DFT results

crystal, space group, system, method, magnetic moment [μB per atom]
MoCo2Al, Fm-3m, spins parallel, WC, 0.6
MnRu4Pb3, I4/mmm, +1.6% biaxial strain in the (001) plane, AM05, 0.0
Sc2ZrTiCo4, P4/mmm, +1.2% biaxial strain in the (100) plane, PBEsol, 0.3
Mn3FePd4, P2/m, +1% biaxial strain in the (001) plane, r2SCAN, 2.1